Simulation summary

According to r2SCAN, Zr<sub>4</sub>AgZn<sub>3</sub> in P4/mmm has a mean interband ε2 from 800 to 2500 nm of 32. At the r2SCAN+rVV10 level, Sn<sub>3</sub>P<sub>4</sub> in R-3m shows a mean interband ε2 from 800 to 2500 nm of 17. According to r2SCAN, PdPt<sub>2</sub>Ag<sub>6</sub> in C2/m has a mean interband ε2 from 800 to 2500 nm of 26. According to r2SCAN, Pt<sub>4</sub>CuZn<sub>5</sub> in P4/mmm has a mean interband ε2 from 800 to 2500 nm of 27. According to r2SCAN, Pd<sub>2</sub>Pt<sub>2</sub>Cu in R-3m has a mean interband ε2 from 800 to 2500 nm of 71. At the r2SCAN level, TiMoGe4 in C2/m shows a mean interband ε2 from 800 to 2500 nm of 30. According to r2SCAN, La<sub>2</sub>Ag<sub>2</sub>Sn<sub>3</sub> in Cmcm has a mean interband ε2 from 800 to 2500 nm of 24. According to r2SCAN, Ni<sub>3</sub>Ge<sub>2</sub>S<sub>2</sub> in R-3m has a mean interband ε2 from 800 to 2500 nm of 32. At the r2SCAN level, Gd<sub>2</sub>PdSi<sub>3</sub> in P6/mmm shows a mean interband ε2 from 800 to 2500 nm of 17. At the r2SCAN level, LiZr3In4 in P4/mmm shows a mean interband ε2 from 800 to 2500 nm of 23. According to r2SCAN, TaPd<sub>2</sub>Pt<sub>8</sub> in C2/m has a mean interband ε2 from 800 to 2500 nm of 83. At the r2SCAN level, Ag5Al in P-62m shows a mean interband ε2 from 800 to 2500 nm of 35. According to r2SCAN, La2NiC4 in Ibam has a mean interband ε2 from 800 to 2500 nm of 19. According to r2SCAN, BaCu<sub>2</sub>GaAl<sub>2</sub> in Cmcm has a mean interband ε2 from 800 to 2500 nm of 29. According to r2SCAN, YPd5Sn2 in Immm has a mean interband ε2 from 800 to 2500 nm of 34. According to r2SCAN, ScPd<sub>6</sub>Tl in P4/mmm has a mean interband ε2 from 800 to 2500 nm of 34. At the r2SCAN level, Sr<sub>3</sub>LaPt<sub>8</sub> in R3m shows a mean interband ε2 from 800 to 2500 nm of 27. According to r2SCAN, Y<sub>2</sub>ZrRu in Imm2 has a mean interband ε2 from 800 to 2500 nm of 36. According to r2SCAN, Ta<sub>2</sub>GaAl in Cmcm has a mean interband ε2 from 800 to 2500 nm of 39. According to r2SCAN, Zr<sub>5</sub>Ru<sub>4</sub>Ir in P4/mmm has a mean interband ε2 from 800 to 2500 nm of 35. At the r2SCAN level, ZrRhGa<sub>5</sub> in P4/mmm shows a mean interband ε2 from 800 to 2500 nm of 22. According to r2SCAN, Sr<sub>3</sub>Ga<sub>2</sub>Al<sub>4</sub> in C2/m has a mean interband ε2 from 800 to 2500 nm of 24. At the r2SCAN level, Tm<sub>2</sub>Mo<sub>3</sub>Si<sub>4</sub> in P2<sub>1</sub>/c shows a mean interband ε2 from 800 to 2500 nm of 34. At the r2SCAN level, Tb<sub>2</sub>MgGe<sub>2</sub> in P4/mbm shows a mean interband ε2 from 800 to 2500 nm of 16. At the r2SCAN level, V<sub>2</sub>Ru<sub>5</sub>Rh in I4/mmm shows a mean interband ε2 from 800 to 2500 nm of 68. According to r2SCAN, PtAu in R-3m has a mean interband ε2 from 800 to 2500 nm of 52. According to r2SCAN, NiPd<sub>2</sub>AuAl<sub>4</sub> in R-3m has a mean interband ε2 from 800 to 2500 nm of 5.5. At the r2SCAN level, Y4NiS3 in P2/c shows a mean interband ε2 from 800 to 2500 nm of 24. At the r2SCAN level, Mo<sub>12</sub>P<sub>7</sub> in P-6 shows a mean interband ε2 from 800 to 2500 nm of 60. According to r2SCAN, Sr<sub>2</sub>ZnBiN in P4/mmm has a mean interband ε2 from 800 to 2500 nm of 13. At the r2SCAN level, Pd5CuZn2 in Pbam shows a mean interband ε2 from 800 to 2500 nm of 49. At the r2SCAN level, La<sub>3</sub>MgN<sub>3</sub> in P4/mmm shows a mean interband ε2 from 800 to 2500 nm of 7.8.